(101) surface of α-cristobalite SiO2 with 4.9 Q³ silanols/nm², band of the O-H stretch of OH bonded to Si (one mode per cell) at the reacting site after the step Mo(CO)6 → Mo(CO)5* + CO, cell covering 1.6 square nanometres; rev-vdW-DF2 (remark: such values missed their lab check in r2SCAN+rVV10; the product may have lower forms); band position (harmonic approximation): 3715 cm^-1
otherwise H-covered Si(001)-2×1, band of the antisymmetric C-H stretch of CH3 bonded to Ge (2 modes per cell) at the reacting site after the step SiH3CH3(g) → SiH3* + CH3* (at neighbouring atoms of two dimers in one row (bare Ge and bare Ge)), 2.4 nm² cell; r²SCAN+rVV10 (remark: the product may have lower forms); intensity-weighted mean harmonic frequency: 3129 cm^-1; ν_anh (Morse estimate): 3002 cm^-1; harmonic frequency ω of the deuterated analog (D for H): 2318 cm^-1
beta-Si3N4 (space group P63/m), C on Si's site next to Ge on Si's site, charge +1, C1 symmetry, local vibrational mode: the 2nd highest of 2; PBEsol at r²SCAN's lattice; harmonic wavenumber ν̃: 1233 cm^-1